Calculations on TiNiSi4 in Amm2 (at 4 GPa) with GGA-PBE yield a near-Fermi-level density of states (DOS, window half-width ≈ 0.2 eV) of 0.558 states/eV per atom. Calculations on WMoS6 in Amm2 (+4.5% biaxial strain in the (001) plane) with r²SCAN yield a near-Fermi-level density of states (DOS, window half-width ≈ 0.2 eV) of 0.264 states/eV per atom. Calculations on MnCoNi6 in Pmm2 (+1% uniaxial strain along [010]) with GGA-PBEsol yield a near-Fermi-level density of states (DOS, window half-width ≈ 0.2 eV) of 1.195 states/eV per atom, a spin polarization around the Fermi energy of -55.80 %, a largest on-site spin moment of 3.033 μ_B, a strain energy per atom of 0.852 meV per atom and a σ (uniaxial, tension positive) of 2.504 GPa. With DFT-LDA, we obtain for InNbS4 in R-3m (at 5 GPa) (remark: doubtful) a near-Fermi-level density of states (DOS, window half-width ≈ 0.2 eV) of 0.493 states/eV per atom.